Q: What does r²SCAN0 give for a neutral P-on-Ga antisite (site 3 of 4) in Al4Ga4N7P (Cm) (simulation box of 32 atoms)?
A: The calculated largest gap near EF is 1.608 eV and the calculated E_LUMO − E_HOMO is 1.608 eV.